Calculated properties

- H-covered Si(001)-2×1, neutral Bi atom on Si's site, 2.36 nm² cell: r2SCAN+rVV10 mean length of the Bi atom's bonds to the host (in the second atomic layer) 2.72 Å, mean length of the Bi atom's bonds to the host (in the third atomic layer (between the dimer rows)) 2.67 Å, mean length of the Bi atom's bonds to the host (in the third atomic layer (under a dimer row)) 2.64 Å, mean length of the Bi atom's bonds to the host (in the fourth atomic layer (between the dimer rows)) 2.67 Å, mean length of the Bi atom's bonds to the host (in the fourth atomic layer (under a dimer row)) 2.62 Å, mean length of the Bi atom's bonds to the host (in the sixth atomic layer) 2.64 Å